Simulation summary

Q: What does rev-vdW-DF2 give for the band of the Ir-H stretch of IrH bonded to 9 Ir (one mode per cell) at the reacting site after the step Pt(MeCp)Me3 → C9H15Pt* + H* (Pt(MeCp)Me3 dissociates at a C-H bond of the ring's methyl) on clean Ir(111) (cell covering 1.0 square nanometres) (remark: not checked against measurements; the product may have lower forms)?
A: The out-of-plane IR intensity per cell is 0.5 km/mol.

Task: estimate the r2SCAN-D4/SMD//B3LYP-D4 result for Si-C scission of SiF3-CH2Cl by undissociated HF in water, modelling a low-k film before or after plasma exposure (extra explicit waters: 3, etchant: 1 M, mechanism: associative) (remark: this method missed its lab check).
Answer: complexation free energy at 25 °C (reactant complex minus separated reactants) 25.2 kJ mol⁻¹, Gibbs energy of the first transition state relative to the separated reactants (Si-F forms, Si-O forms and H transfer, 25 °C) 55.3 kJ/mol, free energy of the adduct intermediate relative to the isolated reactants at 25 °C 20.1 kJ mol⁻¹, Gibbs energy at 25 °C of the second transition state, where the Si–C bond is cleaved and hydrogen is transferred, referenced to infinitely separated reactants 111.8 kJ mol⁻¹ and ΔG(separated reactants → product complex) at 25 °C -98.5 kJ mol⁻¹

Q: What does optB88-vdW//rev-vdW-DF2 give for SiH3Cl adsorbed on Ni-terminated δ-Ni2Si(100) (axes b < a < c) precovered with 13.4 Si per nm² (1.05 nm² of surface per periodic cell) (remark: the same calculation in rev-vdW-DF2 missed its lab check on clean surfaces; it may split as it lands; it binds differently on the clean surface)?
A: The adsorption energy difference from the bare surface (positive if weaker) is 1.24 eV.

Task: estimate the r2SCAN meta-GGA result for interstitial Ru in diamond cubic Si (space group Fd-3m) (neutral, 2 unpaired electrons).
Answer: interatomic separation r(Ru-Si) for the 4 Si atoms closest to Ru 2.44 Å, harmonic ruthenium–silicon stretch constant for the 4 closest silicon atoms 4.5 eV/Å², d(Ru–Si) for the 5th–10th nearest Si atoms 2.72 Å and radial spring constant between ruthenium and the 5th to 10th closest silicon atoms 1.3 eV/Å²

Task: estimate the optB88-vdW//rev-vdW-DF2 result for Rh(MeCp)(chd) adsorbed on Rh(111) precovered with 5.7 NH per nm² (1.57 nm² cell, chd: 1,3-cyclohexadiene) (remark: the same calculation in rev-vdW-DF2 missed its lab check on clean surfaces; it binds differently on the clean surface).
Answer: adsorption energy difference from the bare surface (positive if weaker) 0.33 eV

Q: What does rev-vdW-DF2 give for the band of the C-O stretch of O bonded to C and two Mo (the lower in wavenumber of 2 such; one mode per cell) at the reacting site after the step CoCp(CO)2 → Co(C5H5)(CO)* + CO* on clean Mo(110) (cell covering 1.1 square nanometres) (remark: the product may have lower forms)?
A: The mean bond distance of the stretching bonds is 1.350 Å.

Q: What does TASK give for Ga substituting for Hf near the a-HfO2/a-In3GaZn2O8 interface (site in the amorphous In3GaZn2O8 film, 0.1 Å off interface 1, CN = 6 (O)) (remark: one site in one model; shallow levels aren't counted)?
A: The stable charge state at the a-In3GaZn2O8 VBM is 1 e and the q(EF = E_CBM), a-In3GaZn2O8 is -1 e.

Q: What does r2SCAN+rVV10//rev-vdW-DF2 give for the reaction Ru(chd)(CO)3* → Ru(chd)(CO)2* + CO* on Al/Ru-terminated RuAl(110) (chd: 1,3-cyclohexadiene) (remark: this method puts whole depositions too far uphill; the slab's lower magnetic state isn't used)?
A: The reaction energy with each species adsorbed separately is -0.52 eV.

Task: estimate the HISS result for Zn on Hf's site near the interface of amorphous HfO2 on amorphous InGaZn4O7 (2.5 Å into the amorphous HfO2 from interface 1, at a site bonded to 7 O) (remark: one site in one model; the same calculation in HSE06 missed its lab check).
Answer: disproportionation energy U_eff for 2 D^q → D^(q+1) + D^(q−1), q = 0 0.51 eV and disproportionation energy U_eff for 2 D^q → D^(q+1) + D^(q−1), q = -1 -0.13 eV

Q: What does optB88-vdW on rev-vdW-DF2 geometries give for an ordered monolayer of the alcohol C10H5F17O (R-OH → RO* + H*, R = 1H,1H,2H,2H-perfluorodecyl, H* on a surface anion) on bare tetragonal SrTiO3(001), TiO2-ended (surface density 3.3 molecules per nm², 1 in each cell) (remark: not checked against measurements)?
A: The SAM formation energy per molecule vs the unfunctionalized surface and gas-phase precursor (negative if exothermic) is -2.56 eV.

Task: estimate the r2SCAN meta-GGA result for Br-substituted CdTe (F-43m, 6.25% Br occupancy on the Te site, 9.0×10²⁰ cm⁻³) (periodic doping with neutral atoms, cell held at the pristine r2SCAN+rVV10 size and shape) (remark: the same calculation in HSE06 missed its lab check).
Answer: relative SOC correction to m_opt for the undoped host with rigid bands at the same electron concentration n 1 %

Q: What does r2SCAN+rVV10 give for the ligand transfer F* + HCOOH → HCOO* + HF, which hands HCOO to a top Zn atom (originally bonded to 5 F) on ZnF2(110) facet (simulation cell with a 1.65 nm² cross-section parallel to the surface) (remark: not checked against measurements; the product has a lower form)?
A: The energy of the separated products relative to the separated reactants is -0.19 eV and the reaction energy of the product desorption step is 0.73 eV.

Q: What does r2SCAN+rVV10 give for the reaction O-Zr(OMe)3* + H2O → O-Zr(OH)(OMe)2* + MeOH (co-reactant's ligand exchange; following O-H* + Zr(OMe)4 → O-Zr(OMe)3* + MeOH; the grafted Zr is bonded to two O of the surface) on hydroxylated monoclinic ZrO2(-111), with 4.5 bridging OH per nm² (calculated in a cell of 1.33 square nanometers)?
A: The pre-reaction HOMO level of the slab relative to E_vac is -6.11 eV, the E_LUMO of the slab vs. vacuum (before the step) is -1.67 eV and the outward dipole change Δμ per cell (TS − initial surface) is 0.02 e Å.

Q: What does r2SCAN + a Boltzmann size-effect model give for LuAlSi (space group Cmcm) (single-crystalline, (011) top surface, I ∥ [100], specularity parameter p = 0 at all surfaces) (remark: not checked against measurements; its bulk resistivity comes from a calculation that missed its lab check)?
A: The electrical resistivity as a 5 nm thin film at 295 K is 20.9 micro-ohm cm, the electrical resistivity as a 10 nm thin film at 295 K is 16.0 micro-ohm cm and the electrical resistivity as a 20 nm thin film at 295 K is 13.2 micro-ohm cm.

Q: What does r2SCAN molecular dynamics give for the recoil ejection of MoF from the surface of monolayer MoS2 with an areal density of 1.4 nm⁻² of F substituted on the S sublattice (outward-normal kick to the whole MoF group incl. shared ligands, 5 Mo-S and 2 F-Mo bonds to the surface, Mo 1.58 Å below the highest atom, 1.40 nm² cell, 0 K, one trajectory, 15.72 eV recoil)?
A: The E_kin,⊥(MoF) at t = 109.09 fs is 3.56 eV, the E_kin,⊥(MoF) at t = 132.84 fs is 2.65 eV, the E_kin,⊥(MoF) at t = 158.99 fs is 1.71 eV, the E_kin,⊥(MoF) at t = 191.4 fs is 1.10 eV, the E_kin,⊥(MoF) at t = 230.63 fs is 0.70 eV and the E_kin,⊥(MoF) at t = 282.94 fs is 0.49 eV.

Task: estimate the r2SCAN meta-GGA result for one impact of a neutral 35 eV Ar atom on initially bare Cu(111), after adding 9.1 Cl per nm² (incident along the normal, on a line that passes 0.84 Å from Cl 1.6 Å above the top and 0.17 Å from Cu 0.4 Å below the top, slab at 0 K, at the moment of the greatest force on the projectile) (remark: not checked against measurements; one trajectory, not a mean).
Answer: system potential energy measured from that of the unperturbed target and the free projectile 13.01 eV

Task: estimate the DD-r2SCAN result for Sb on La's site in hexagonal La2O3 (space group P-3m1) (net spin 1 μB at charge -1 and 0 μB at charge -2, in a metastable form at charge -2) (remark: one charge is never the lowest (negative U); the host also self-traps holes; such barriers missed their lab check, and real ones can be far lower).
Answer: nonradiative hole capture barrier in the Marcus approximation, charge state -2 before capture 1.75 eV

Q: What does r2SCAN+rVV10 give for one H2 molecule in La2Si2O7 with an amorphous structure (at rest in the lowest-energy site of one cell, centered 2.39 Å from the nearest atom of the pristine glass, shortest contact H–O 2.21 Å) (remark: a learned potential made the glass)?
A: The maximum guest harmonic frequency in the frozen-host approximation is 4310 cm-1, the harmonic vibrational frequency of the guest's 2nd highest mode with the glass atoms frozen is 590 cm-1, the 3rd highest guest harmonic frequency in the frozen-host approximation is 550 cm-1, the 4th highest harmonic vibrational wavenumber of the guest in the rigid glass is 420 cm-1, the 5th highest harmonic vibrational wavenumber of the guest in the rigid glass is 400 cm-1 and the 6th highest harmonic vibrational wavenumber of the guest in the rigid glass is 260 cm-1.

Task: estimate the r2SCAN meta-GGA result for a Mg–vacancy defect pair (Mg_B–Va_N) in c-boron nitride (defect charge of -2) (remark: the ground state's spin is unsure).
Answer: mean Bader charge on 4 B atoms at 2.7 Å from the defect centre 2.20 e and atoms-in-molecules (AIM) charge of one nitrogen atom 3.0 Å from the defect's center -2.23 e

Q: What does DFT-LDA give for a WSSe/WSSe bilayer in AbA AbA stacking whose lower layer has its Se side up and upper layer its Se side down, sequence S-W-Se then Se-W-S from the bottom (biaxial strain ε = +4%, site order: bottom to top, uppercase = anion) (remark: not checked against measurements)?
A: The stacking energy relative to AbA BcB is 73.04 meV per unit cell and the interlayer distance between facing atomic planes is 3.819 Å.

Q: What does HSE06 hybrid DFT give for a B–N defect pair (B_Si–N_O) in quartz (silicon dioxide) (space group P3_221) (ground-state structure at each charge state q) (remark: the supercell may bias an open shell's anisotropy; not checked against measurements)?
A: The biaxial strain coefficient of the formation energy ((001) plane, tensile strain positive) in charge state +1, Fermi energy at the valence-band maximum is 208 meV/%, the dE_f/dε for uniaxial stress ∥ [100] (ε > 0 in tension, q = +1, EF = E_VBM, min. over orientations) is 43 meV/% and the strain coefficient of the formation energy (tension positive) for uniaxial loading along [100] with free lateral relaxation, most positive over orientations, charge +1, Fermi level at EV is 211 meV/%.

Task: estimate the DFT-LDA result for an antiparallel bilayer of CdI2-type ZnBr2 on ZrS2 sliding from AbC AcB to AbC BaC stacking (stacking listed bottom to top, anions in uppercase, layers strained to a common in-plane lattice constant) (remark: not checked against measurements).
Answer: in-plane lattice constant 3.625 Å, change in electrostatic potential difference across the slab (vacuum above minus vacuum below) -76.8 mV, 2D ferroelectric polarization (half the magnitude of the out-of-plane dipole change per area on switching) 0.340 pC/m, Eb for sliding out of AbC AcB stacking 19.65 meV per unit cell, sliding energy barrier per unit area, starting from AbC AcB stacking 1.726 meV Å⁻² and Eb for sliding out of AbC BaC stacking 4.01 meV per unit cell

Task: estimate the HSE06 hybrid DFT result for an Al atom (bonded to 3 O at 1.79 to 1.94 Å; 1.6 Å from the defect's centre; 4.1 Å into the amorphous Al2O3 from the interface) at an O vacancy (charge 0; 3.0 Å into the amorphous Al2O3 from the interface) in a stack of amorphous ZrO2 on an amorphous Al2O3 substrate (remark: one small model of the interface).
Answer: IAO atomic charge of aluminum in the electronic ground state 0.87 e

Task: estimate the ωB97M-V//ωB97X-D3(BJ) result for the gas-phase oxidative addition Rh(C2H4)Cp + HF → RhH(C2H4)CpF.
Answer: κ_Eck at 100 °C for the highest-lying TS 2.2, κ_Eck at 200 °C for the highest-lying TS 1.6, κ_Eck at 300 °C for the highest-lying TS 1.4 and κ_Eck at 400 °C for the highest-lying TS 1.3

Q: What does r2SCAN meta-GGA give for an O atom (bonded to 1 Ga and 3 Zn; 2.63 Å from the defect) at an O vacancy holding one H (charge -1; as H on metal; the missing O was bonded to 2 Ga and 1 Zn; nearest metals Zn at 1.8 Å, Ga at 1.9 Å, Ga at 2.1 Å, Zn at 2.7 Å and Ga at 3.4 Å) in a-Ga-Zn-O (cation ratio Ga:Zn = 1:2) (remark: such values missed their lab check; a learned potential made the glass; metals trap two of the electrons, and in HSE06 such forms are almost never as stable as charge +1)?
A: The NQCC C_Q for ¹⁷O is -1.47 MHz and the EFG asymmetry parameter η is 0.66.

Q: What does PBEsol on r2SCAN geometries give for the Pd interstitial (Pd_i) in rhodium monosilicide (space group Pnma) (remark: not checked against measurements; it pushes an atom of Rh off its site)?
A: The heat of solution of Pd from bulk palladium is 2.87 eV.

Q: What does HSE06 ΔSCF on r2SCAN geometries give for an O atom (neighbours Ga at 1.78 Å (which has 4 O), Ga at 1.79 Å (4 O); 2.94 Å from the defect) at interstitial H (charge -1; as H on metal; nearest metals Ga at 1.5 Å, Ga at 2.7 Å, Ga at 2.8 Å, Ga at 3.2 Å and Zn at 3.3 Å) in InGaZnO4 (amorphous, low density, 5.53 g/cm³) (remark: not checked against measurements; a learned potential made the glass; usually not the lowest form at this charge; includes a lasting rearrangement of the glass; without the cell's charged background, about 0.2 eV higher per unit of positive charge)?
A: The ΔEB(O 1s) with respect to the pristine-film O average is -0.87 eV.

Task: estimate the LAK on r2SCAN geometries result for an O atom (bonded to 1 Ga and 2 Zn; 3.09 Å from the defect) at an O vacancy (charge +2; the missing O was bonded to 3 In and 1 Ga; nearest metals In at 2.4 Å, In at 2.5 Å, Ga at 2.6 Å, In at 2.8 Å and Zn at 3.4 Å) in amorphous In-Ga-Zn-O (In:Ga:Zn = 5:1:6) (remark: such values missed their lab check; a learned potential made the glass).
Answer: NQCC C_Q for ¹⁷O 4.95 MHz

Q: What does r2SCAN on HSE06 geometries give for a Mn–H defect pair (Mn_Ga–H_i) in gallium(III) nitride (charge +1, spin 2, about Cs symmetry, nucleus: Ga with 4 N at 1.92 to 1.99 Å, 2.78 Å from the atom with the most spin)?
A: The ⁶⁹Ga quadrupolar coupling constant CQ is 18.2 MHz and the Voronoi spin population of the atom is 0.005 electrons.

Q: What does PBE0-D3(BJ)//ωB97X-D3(BJ) give for the initial complex of InH2Cl with BH3 on the gas-phase ligand-exchange pathway to InH3 + BH2Cl (multiplicity = 1) (remark: not checked against measurements)?
A: The enthalpy at 298 K with respect to the infinitely separated reactants is -127.9 kJ mol⁻¹.

Task: estimate the r2SCAN+rVV10 result for HfO2 (polar orthorhombic, Pca2_1) co-doped with La on 12.5% and Si on 6.25% of cation sites, with charge-compensating vacancies on 3.12% of the O sublattice (fully relaxed, one Hf26La4Si2O62 special quasirandom structure (SQS), single-domain, x_1 along the long axis and x_3 along P, with P referenced to fluorite).
Answer: piezoelectric tensor component e33 at fixed internal coordinates 0.47 C/m², internal-strain part of the piezoelectric stress constant e33 -1.12 C/m² and C33 at fixed internal atomic coordinates 416 GPa

Q: What does LC-ωPBE-D3(BJ)/SMD//B3LYP-D4 give for the aqueous reaction HF + Ti(OH)3(NHTiF3) → TiF4 + Ti(OH)3(NH2) (undissociated molecules at 1 mol/L in pure water, no explicit solvent) (remark: checked against only a few measurements; the continuum hydrates HF too weakly)?
A: The reaction Gibbs energy ΔrG at 25 °C is -122.1 kJ mol⁻¹.